Simulation summary

At the mTASK level, ordered Cs₀.₅Na₂.₅Bi [P3m1] shows a directionally averaged hole effective mass (harmonic mean) of 0.948 m_0.

At the rVV10 level, a sheet of HfTeSe4 [C2/m] (2 layers) shows a directionally averaged hole effective mass (harmonic mean) of 0.203 m_0.